Q: What does r²SCAN give for cubic IrRhScTi (F-43m)?
A: The scandium 3d occupation number per atom is 1.9, the centroid of the occupied Sc 3d PDOS (EF = 0) is -3.34 eV, the titanium 3d occupation number per atom is 2.7, the centroid of the occupied Ti 3d PDOS (EF = 0) is -2.93 eV, the rhodium 4d occupation number per atom is 8.4 and the centroid of the occupied Rh 4d PDOS (EF = 0) is -3.30 eV.